First-principles data

Formula; Symmetry; System; Method; Remark; Result
Si4TaTi; F222, no. 22; Zr on the Ta site, 25% Zr; DFT-PBEsol; -; "length of lattice vector a 4.818 Å; b lattice parameter 8.276 Å; lattice constant c 8.604 Å; average distance from the dopant site to its 10 nearest neighbors 2.724 Å; atomic volume change ΔΩ/Ω0 1.629 %"
Co3NiSi8; Cmmm, no. 65; neutral Si on the Co site (site 2 of 2), 24-atom cell, from the pure elements; MACE-MPA-0 (machine-learned potential); -; energy of formation 3.14 eV
In2Al4Ga2As5N3; Pm; -; PET-MAD-S 1.6 (machine-learned potential); -; "isotropic aggregate VP 5.542 km s⁻¹; transverse acoustic velocity vT in polycrystalline form 3.083 km s⁻¹; Debye temperature (elastic) 385.3 K"
α-Ga2O3; R-3c, no. 167; neutral missing O atom, 40-atom cell, Ga-rich; MACE-MPA-0+D3(BJ) (machine-learned potential); -; energy of formation 1.70 eV
BiBrCdO2; P2_1/m, no. 11; neutral missing Cd atom, 30-atom cell, from the pure elements; PET-OMat-S+D3(BJ) (machine-learned potential); -; energy of formation 4.58 eV
Ga4Se3S; Cm; sheet, 2 layers; r2SCAN+D3(BJ); -; "average distance from each atom to its closest neighbor 2.406 Å; thickness t measured between outermost atomic centres 12.78 Å; average layer spacing d_avg 7.990 Å"
half-Heusler CoMnSb; F-43m, no. 216; -; DFT-PBEsol; -; "density of states N(E) averaged over approximately EF ± 0.4 eV 0.639 states/eV per atom; maximum local spin moment 3.364 μ_B"
rock-salt MgSe(001) slab; -; 13.6 Å film; DFT-r2SCAN; -; E_vac − E_CBM 3.09 eV
CeIr2P2; P4/nmm, no. 129; -; DFT-PBEsol; doubtful; density of states N(E) averaged over approximately EF ± 0.2 eV 0.766 states/eV per atom
IrO2; P42/mnm; neutral O vacancy, 24-atom cell; DFT-PBE; -; density of states N(E) averaged over approximately EF ± 0.4 eV 0.502 states/eV per atom
AsIn2P(110) slab; I-42d, no. 122; 4.3 Å film; DFT-PBEsol; -; calculated lowest direct bandgap 1.727 eV
PbSe; Cmcm; sheet, 3 layers; DFT (LDA); -; cleaving energy 0.47 J/m2
MgZnSSe; P3m1; (11-20) surface, 6.1 Å film; HSE06@PBE; -; calculated bandgap 3.62 eV
As4I3P3; Cm, no. 8; 2D sheet, 2 layers; PET-OMat-S+D3(BJ) (machine-learned potential); -; cleaving energy 0.39 J/m2
AuHg3OS; Pmm2, no. 25; -; DFT (LDA); doubtful; density of states N(E) averaged over approximately EF ± 0.4 eV 0.374 states/eV per atom
orthorhombic PRuZr(010) slab; -; 5.8 Å film; DFT-r2SCAN; -; density of states N(E) averaged over approximately EF ± 0.2 eV 0.565 states/eV per atom
Cl3CsSr; P1, no. 1; -; DFT-PBE; -; "length of lattice vector a 5.713 Å; b lattice parameter 5.713 Å; lattice constant c 5.713 Å; density ρ 2.911 g/cm^3; average distance from each atom to its closest neighbor 3.073 Å; mean nearest-neighbour (NN) distance of chlorine for a coordination number of 2 2.857 Å"
GeSc2SeTe3(010) slab; Imm2, no. 44; 5.8 Å film; DFT-r2SCAN; -; surface energy per unit area 0.23 J/m2
Ge; -; substitutional Ga, 1 in 32; DFT-r2SCAN; -; "length of lattice vector a 5.676 Å; average distance from the dopant site to its 4 nearest neighbors 2.435 Å; atomic volume change ΔΩ/Ω0 0.036 %"
Bi2BrI5; Cm, no. 8; 2D sheet, 4 layers; DFT-HSE06; doubtful; VBM depth below vacuum 7.10 eV
S3SeSnV; P2_1/m, no. 11; 2D sheet, 1 layer; DFT-PBE; -; calculated bandgap 0.00 eV
MoN2V(10-10) slab; P6_3/mmc, no. 194; 7.3 Å film; DFT-PBE; -; electron work function 4.55 eV
Al2PAs; Pmn21; (100) surface, 5.9 Å film; rSCAN; doubtful: it includes the strain energy of another functional's geometry; surface energy per unit area 0.99 J/m2
Al2CaSi2; -; slab model of the (11-20) surface, about 8 Å thick, with Li for the outermost Ca; SCAN; -; density of states N(E) averaged over approximately EF ± 0.2 eV 0.410 states/eV per atom
CdSn2Te3(10-10) slab; P-3m1, no. 164; 3.9 Å film; DFT-PBE; -; calculated lowest direct bandgap 0.484 eV
CuAl2-type RhZr2(101) slab; -; 4.2 Å film; WC; -; electron work function 3.07 eV
Cs2MnS2; Ibam, no. 72; P on the S site, 25% P; DFT-HSE06; -; "calculated energy gap between occupied and unoccupied states 0.511 eV; net spin magnetic moment per cell 9 μ_B; maximum local spin moment 4.247 μ_B"
BrHSr(100) slab; P4/nmm, no. 129; 10.5 Å film; HSE06@PBE; -; calculated bandgap 4.68 eV
Pt2SiGe; Pmc21; -; rev-vdW-DF2; -; density of states N(E) averaged over approximately EF ± 0.2 eV 0.246 states/eV per atom
AlTaO4; Pbcn; (010) surface, 16.9 Å film; DFT-PBE; -; VBM depth below vacuum 6.99 eV
zinc-blende BiGa(110) slab; -; 9.0 Å film; DFT-PBE; doubtful: it includes the strain energy of another functional's geometry; surface energy per unit area 0.31 J/m2
ZnGaPS; R3m; (11-20) surface, 5.7 Å film; HSE06@PBE; -; calculated lowest direct bandgap 2.022 eV